detailed balance with unit sticking on rev-vdW-DF2 predicts that Mo(110) with adsorbed cyclo-C(CH3)CH2CH2CH2CH2CH (remark: this method missed its lab check on binding energies) has a common logarithm of the desorption rate coefficient k_des in s⁻¹ at 200 °C of 1.7, a common logarithm of the desorption rate coefficient k_des in s⁻¹ at 300 °C of 4.6 and a common logarithm of the desorption rate coefficient k_des in s⁻¹ at 400 °C of 6.7.

detailed balance with unit sticking on r2SCAN+rVV10//rev-vdW-DF2 predicts that MoF5 adsorbed on Si-terminated t-MoSi2(112) (remark: the same calculation in rev-vdW-DF2 missed its lab check on binding energies) has a common logarithm of the desorption rate coefficient k_des in s⁻¹ at 200 °C of -17.3, a common logarithm of the desorption rate coefficient k_des in s⁻¹ at 300 °C of -11.1 and a common logarithm of the desorption rate coefficient k_des in s⁻¹ at 400 °C of -6.8.

detailed balance with unit sticking on rev-vdW-DF2 gives Rh(Me-amd)(CO)2 adsorbed on Al/Rh-terminated RhAl(110) (Me-amd: N,N'-dimethylacetamidinate) (remark: this method missed its lab check on binding energies) a common logarithm of the desorption rate coefficient k_des in s⁻¹ at 200 °C of -11.5, a common logarithm of the desorption rate coefficient k_des in s⁻¹ at 300 °C of -6.0 and a common logarithm of the desorption rate coefficient k_des in s⁻¹ at 400 °C of -2.2.

detailed balance with unit sticking on optB88-vdW//rev-vdW-DF2 gives CH3 adsorbed on the Si-terminated C54 TiSi2(111) surface (remark: the same calculation in rev-vdW-DF2 missed its lab check on binding energies) a common logarithm of the desorption rate coefficient k_des in s⁻¹ at 200 °C of -4.8, a common logarithm of the desorption rate coefficient k_des in s⁻¹ at 300 °C of -1.2 and a common logarithm of the desorption rate coefficient k_des in s⁻¹ at 400 °C of 1.4.

detailed balance with unit sticking on optB88-vdW//rev-vdW-DF2 predicts that HCHO on the Si-terminated (10-12) surface of TaSi2 (remark: the same calculation in rev-vdW-DF2 missed its lab check on binding energies; the surface itself rearranges) has a common logarithm of the desorption rate coefficient k_des in s⁻¹ at 200 °C of -3.1, a common logarithm of the desorption rate coefficient k_des in s⁻¹ at 300 °C of 0.4 and a common logarithm of the desorption rate coefficient k_des in s⁻¹ at 400 °C of 2.9.

detailed balance with unit sticking on r2SCAN+rVV10//rev-vdW-DF2 predicts that AlCl on Ir(111) (remark: the same calculation in rev-vdW-DF2 missed its lab check on binding energies) has a common logarithm of the desorption rate coefficient k_des in s⁻¹ at 200 °C of -27.9, a common logarithm of the desorption rate coefficient k_des in s⁻¹ at 300 °C of -20.3 and a common logarithm of the desorption rate coefficient k_des in s⁻¹ at 400 °C of -15.0.

detailed balance with unit sticking on r2SCAN+rVV10//rev-vdW-DF2 gives PH3 on Rh(211) (remark: the same calculation in rev-vdW-DF2 missed its lab check on binding energies; the slab's lower magnetic state isn't used) a common logarithm of the desorption rate coefficient k_des in s⁻¹ at 200 °C of -4.4, a common logarithm of the desorption rate coefficient k_des in s⁻¹ at 300 °C of -1.0 and a common logarithm of the desorption rate coefficient k_des in s⁻¹ at 400 °C of 1.4.

detailed balance with unit sticking on RPBE//rev-vdW-DF2 gives AlH2Cp adsorbed on Al-terminated θ-CuAl2(001) (remark: the same calculation in rev-vdW-DF2 missed its lab check on binding energies) a common logarithm of the desorption rate coefficient k_des in s⁻¹ at 200 °C of 6.4, a common logarithm of the desorption rate coefficient k_des in s⁻¹ at 300 °C of 8.2 and a common logarithm of the desorption rate coefficient k_des in s⁻¹ at 400 °C of 9.5.

detailed balance with unit sticking on optB88-vdW//rev-vdW-DF2 gives adsorbed SiH2I2 on Co/Si-terminated CoSi2(110) (remark: the same calculation in rev-vdW-DF2 missed its lab check on binding energies) a common logarithm of the desorption rate coefficient k_des in s⁻¹ at 200 °C of 6.7, a common logarithm of the desorption rate coefficient k_des in s⁻¹ at 300 °C of 8.4 and a common logarithm of the desorption rate coefficient k_des in s⁻¹ at 400 °C of 9.6.

detailed balance with unit sticking on rev-vdW-DF2 gives WBr4 adsorbed on W(110) (remark: this method missed its lab check on binding energies; some starts fell apart, so it may be short-lived) a common logarithm of the desorption rate coefficient k_des in s⁻¹ at 200 °C of -43.3, a common logarithm of the desorption rate coefficient k_des in s⁻¹ at 300 °C of -32.6 and a common logarithm of the desorption rate coefficient k_des in s⁻¹ at 400 °C of -25.1.

detailed balance with unit sticking on RPBE//rev-vdW-DF2 predicts that AlH(N(CH3)2)2 adsorbed on Al-terminated Al3Ti(110) (remark: the same calculation in rev-vdW-DF2 missed its lab check on binding energies) has a common logarithm of the desorption rate coefficient k_des in s⁻¹ at 200 °C of 4.5, a common logarithm of the desorption rate coefficient k_des in s⁻¹ at 300 °C of 7.1 and a common logarithm of the desorption rate coefficient k_des in s⁻¹ at 400 °C of 8.9.

detailed balance with unit sticking on r2SCAN+rVV10//rev-vdW-DF2 gives H2O on Ru(0001) (remark: the same calculation in rev-vdW-DF2 missed its lab check on binding energies) a common logarithm of the desorption rate coefficient k_des in s⁻¹ at 200 °C of 7.6, a common logarithm of the desorption rate coefficient k_des in s⁻¹ at 300 °C of 8.8 and a common logarithm of the desorption rate coefficient k_des in s⁻¹ at 400 °C of 9.6.

detailed balance with unit sticking on rev-vdW-DF2 predicts that PtCl2* on Si-terminated PtSi(011) (setting with b < a < c) (remark: this method missed its lab check on binding energies) has a common logarithm of the desorption rate coefficient k_des in s⁻¹ at 200 °C of -29.9, a common logarithm of the desorption rate coefficient k_des in s⁻¹ at 300 °C of -21.9 and a common logarithm of the desorption rate coefficient k_des in s⁻¹ at 400 °C of -16.3.

detailed balance with unit sticking on r2SCAN+rVV10//rev-vdW-DF2 predicts that adsorbed CH3CH(CH3)NC(CH3)NC(CH3)CH3 on Co/Si-terminated CoSi(100) (remark: the same calculation in rev-vdW-DF2 missed its lab check on binding energies; the slab's lower magnetic state isn't used) has a common logarithm of the desorption rate coefficient k_des in s⁻¹ at 200 °C of -10.4, a common logarithm of the desorption rate coefficient k_des in s⁻¹ at 300 °C of -4.9 and a common logarithm of the desorption rate coefficient k_des in s⁻¹ at 400 °C of -1.0.

detailed balance with unit sticking on RPBE//rev-vdW-DF2 gives O3 on Pt(111) (remark: the same calculation in rev-vdW-DF2 missed its lab check on binding energies) a common logarithm of the desorption rate coefficient k_des in s⁻¹ at 200 °C of 6.3, a common logarithm of the desorption rate coefficient k_des in s⁻¹ at 300 °C of 8.1 and a common logarithm of the desorption rate coefficient k_des in s⁻¹ at 400 °C of 9.3.

detailed balance with unit sticking on r2SCAN+rVV10//rev-vdW-DF2 gives N(CH3)3 on the Al-terminated (100) surface of RuAl (remark: the same calculation in rev-vdW-DF2 missed its lab check on binding energies) a common logarithm of the desorption rate coefficient k_des in s⁻¹ at 200 °C of 6.4, a common logarithm of the desorption rate coefficient k_des in s⁻¹ at 300 °C of 8.1 and a common logarithm of the desorption rate coefficient k_des in s⁻¹ at 400 °C of 9.3.